Calculated properties

Q: What does r²SCAN give for Al3Pd2Mg2 in C2/m, no. 12?
A: The imaginary part of the interband dielectric function at 0.5 eV is 57, the imaginary part of the interband dielectric function at 0.75 eV is 38, the imaginary part of the interband dielectric function at 1 eV is 28, the imaginary part of the interband dielectric function at 1.25 eV is 26, the imaginary part of the interband dielectric function at 1.5 eV is 21 and the imaginary part of the interband dielectric function at 2 eV is 20.

Q: What does r²SCAN give for GaNi4Ca in Cmmm, no. 65?
A: The imaginary part of the interband dielectric function at 3 eV is 9.8 and the imaginary part of the interband dielectric function at 5 eV is 5.2.

Task: estimate the r²SCAN result for GaIn2 in I4/mcm, no. 140.
Answer: imaginary part of the interband dielectric function at 0.5 eV 155, imaginary part of the interband dielectric function at 0.75 eV 118, imaginary part of the interband dielectric function at 1 eV 74, imaginary part of the interband dielectric function at 1.25 eV 54, imaginary part of the interband dielectric function at 1.5 eV 39 and imaginary part of the interband dielectric function at 2 eV 18

Q: What does r²SCAN give for Ti5Hf in Immm, no. 71?
A: The imaginary part of the interband dielectric function at 3 eV is 18 and the imaginary part of the interband dielectric function at 5 eV is 8.2.

Task: estimate the r²SCAN result for Pd3Sc2Ge2 in C2/m, no. 12.
Answer: imaginary part of the interband dielectric function at 0.5 eV 53, imaginary part of the interband dielectric function at 0.75 eV 46, imaginary part of the interband dielectric function at 1 eV 37, imaginary part of the interband dielectric function at 1.25 eV 31, imaginary part of the interband dielectric function at 1.5 eV 26 and imaginary part of the interband dielectric function at 2 eV 19

Task: estimate the r²SCAN result for Y2RuPd in Fm-3m.
Answer: imaginary part of the interband dielectric function at 3 eV 10 and imaginary part of the interband dielectric function at 5 eV 8.4

Task: estimate the r²SCAN result for PtPd2La2 in Immm, no. 71.
Answer: imaginary part of the interband dielectric function at 3 eV 14 and imaginary part of the interband dielectric function at 5 eV 9.3

Q: What does r²SCAN give for Hf5ScN5 in C2/m, no. 12?
A: The imaginary part of the interband dielectric function at 0.5 eV is 55, the imaginary part of the interband dielectric function at 0.75 eV is 37, the imaginary part of the interband dielectric function at 1 eV is 27, the imaginary part of the interband dielectric function at 1.25 eV is 30, the imaginary part of the interband dielectric function at 1.5 eV is 24 and the imaginary part of the interband dielectric function at 2 eV is 15.

Task: estimate the r²SCAN result for SnZr5Si2 in I4/mcm, no. 140.
Answer: imaginary part of the interband dielectric function at 0.5 eV 91, imaginary part of the interband dielectric function at 0.75 eV 46, imaginary part of the interband dielectric function at 1 eV 26, imaginary part of the interband dielectric function at 1.25 eV 17, imaginary part of the interband dielectric function at 1.5 eV 16 and imaginary part of the interband dielectric function at 2 eV 17

Q: What does r²SCAN give for Ir2NbTa in P4/mmm, no. 123?
A: The imaginary part of the interband dielectric function at 3 eV is 26 and the imaginary part of the interband dielectric function at 5 eV is 14.

Task: estimate the r²SCAN result for ZrTa2Tc3 in P4/mmm.
Answer: imaginary part of the interband dielectric function at 3 eV 31 and imaginary part of the interband dielectric function at 5 eV 17

Q: What does r²SCAN give for Cu3Pd5 in Fmmm, no. 69?
A: The imaginary part of the interband dielectric function at 3 eV is 9.7 and the imaginary part of the interband dielectric function at 5 eV is 6.3.

Task: estimate the r²SCAN result for V2NbS in Cmcm, no. 63.
Answer: imaginary part of the interband dielectric function at 3 eV 20 and imaginary part of the interband dielectric function at 5 eV 10

Task: estimate the r²SCAN result for ReB2-type WB2 in P63/mmc, no. 194.
Answer: imaginary part of the interband dielectric function at 0.5 eV 39, imaginary part of the interband dielectric function at 0.75 eV 23, imaginary part of the interband dielectric function at 1 eV 22, imaginary part of the interband dielectric function at 1.25 eV 21, imaginary part of the interband dielectric function at 1.5 eV 22 and imaginary part of the interband dielectric function at 2 eV 28

Q: What does r²SCAN give for CaHfTiIr2 in I-4m2?
A: The imaginary part of the interband dielectric function at 0.5 eV is 47, the imaginary part of the interband dielectric function at 0.75 eV is 28, the imaginary part of the interband dielectric function at 1 eV is 19, the imaginary part of the interband dielectric function at 1.25 eV is 15, the imaginary part of the interband dielectric function at 1.5 eV is 15 and the imaginary part of the interband dielectric function at 2 eV is 15.

Q: What does r²SCAN give for AlGa4Fe in I4/mcm, no. 140?
A: The imaginary part of the interband dielectric function at 0.5 eV is 58, the imaginary part of the interband dielectric function at 0.75 eV is 44, the imaginary part of the interband dielectric function at 1 eV is 40, the imaginary part of the interband dielectric function at 1.25 eV is 30, the imaginary part of the interband dielectric function at 1.5 eV is 38 and the imaginary part of the interband dielectric function at 2 eV is 34.